optB88-vdW//rev-vdW-DF2 run on the reaction CH3OH* → CH2OH* + H* on Mo(110) precovered with 1.7 C6H6 per nm², 1.75 nm² cell (remark: the same calculation in rev-vdW-DF2 missed its lab check on clean surfaces' barriers; any barrier to entering the layer is left out) finished: saddle-point energy with respect to the gaseous reactant = -0.05 eV
optB88-vdW//rev-vdW-DF2 run on the reaction Ru(MeCp)2* → Ru(cyclo[C(CH2)CHCHCHCH])(MeCp)* + H* on Ru(0001) precovered with 1.3 (MeCp) per nm², 1.59 nm² cell (remark: the same calculation in rev-vdW-DF2 missed its lab check on clean surfaces' barriers; any barrier to entering the layer is left out) finished: saddle-point energy with respect to the gaseous reactant = -0.28 eV
RPBE//rev-vdW-DF2 run on F loss from MoF6* to give MoF5* and F* on the Si-terminated (112) facet of tetragonal-phase MoSi2 already covered by 7.3 F adatoms per nm², 1.24 nm² cell (remark: the surface itself rearranges; the layer rearranges into a higher form than its reference, and a lower one may exist; may include a further rebuilding of the surface; any barrier to entering the layer is left out; the saddle is mainly another motion than the bond's breaking) finished: saddle-point energy with respect to the gaseous reactant = 0.59 eV
r2SCAN+rVV10//rev-vdW-DF2 run on SiCl3–H bond-breaking step SiHCl3* → SiCl3* + H* on Si-terminated t-WSi2(112) with 9.6 CO nm⁻² preadsorbed, 1.24 nm² cell (remark: the same calculation in rev-vdW-DF2 missed its lab check on clean surfaces' barriers; the layer has a lower arrangement that the search missed; the barrier may be far too high, as the path may not begin at the reactant's lowest pose; the saddle has no imaginary mode on a rigid slab; a structure isn't fully relaxed; the surface itself rearranges; counts from the reactant's rearranged layer; the top may be too high, as its layer is in a higher form than the reactant's; the search may have missed a lower arrangement of the layer; may include a further rebuilding of the surface; the layer is metastable; the saddle is mainly another motion than the bond's breaking) finished: saddle-point energy with respect to the gaseous reactant = 1.20 eV, TS energy shift, covered minus clean surface, gas-referenced = 1.09 eV
optB88-vdW//rev-vdW-DF2 run on the reaction Ru(acac)2(CO)2* → Ru(acac)(CO)2* + acac* on Al-terminated RuAl(100) precovered with 1.9 CH3CH(CH2)CH3 per nm², 1.61 nm² cell, acac: acetylacetonate (remark: the same calculation in rev-vdW-DF2 missed its lab check on clean surfaces' barriers; any barrier to entering the layer is left out) finished: saddle-point energy with respect to the gaseous reactant = -4.75 eV
r2SCAN+rVV10//rev-vdW-DF2 run on dissociation of adsorbed N2O to adsorbed NO and N on Ir(111) with 3.1 preadsorbed acetylacetonate ligands per nm², 1.61 nm² cell, acac: acetylacetonate (remark: the same calculation in rev-vdW-DF2 missed its lab check on clean surfaces' barriers; the layer has a lower arrangement that the search missed; the barrier may be far too high, as the path may not begin at the reactant's lowest pose; the search may have missed a lower arrangement of the layer) finished: saddle-point energy with respect to the gaseous reactant = -0.08 eV
r2SCAN+rVV10//rev-vdW-DF2 run on transfer of one hydrogen atom from CH3CH2OH* to the surface, leaving CH3CHOH*, on Rh(111) initially covered with 1.9 EtCp groups/nm², 1.57 nm² cell (remark: the same calculation in rev-vdW-DF2 missed its lab check on clean surfaces' barriers; any barrier to entering the layer is left out; the slab's lower magnetic state isn't used) finished: saddle-point energy with respect to the gaseous reactant = 0.02 eV
rev-vdW-DF2 run on surface reaction Si2H6(ads) → SiH3SiH2(ads) + H(ads) on Co/Si-terminated CoSi(100) initially covered with 8.5 Cl adatoms per nm², 1.17 nm² cell (remark: this method missed its lab check on clean surfaces' barriers; the layer rearranges into a higher form than its reference, and a lower one may exist) finished: saddle-point energy with respect to the gaseous reactant = 0.82 eV
r2SCAN+rVV10//rev-vdW-DF2 run on Si3H8(ads) → SiH3SiH2SiH2(ads) + H(ads) on C54 TiSi2(111) (Si termination, N(CH3)2 precoverage 3.7 nm⁻²), 1.36 nm² cell (remark: the same calculation in rev-vdW-DF2 missed its lab check on clean surfaces' barriers; the surface itself rearranges; the layer rearranges into a higher form than its reference, and a lower one may exist; any barrier to entering the layer is left out) finished: saddle-point energy with respect to the gaseous reactant = 0.62 eV
RPBE//rev-vdW-DF2 run on the reaction Ni(CH2CHCH2)(Cp)* → Ni(cyclo[CCHCHCHCH])(CH2CHCH2)* + H* on Si-terminated NiSi2(111) precovered with 2.6 N(CH3)2 per nm², 1.15 nm² cell finished: saddle-point energy with respect to the gaseous reactant = 2.18 eV, TS energy shift, covered minus clean surface, gas-referenced = 1.45 eV
RPBE//rev-vdW-DF2 run on CH3CCH* → CH3CC* + H* on Al/Ni-terminated NiAl(110) with 5.3 preadsorbed Al(CH3) per nm², 0.94 nm² cell (remark: the layer rearranges into a higher form than its reference, and a lower one may exist; any barrier to entering the layer is left out) finished: saddle-point energy with respect to the gaseous reactant = 1.14 eV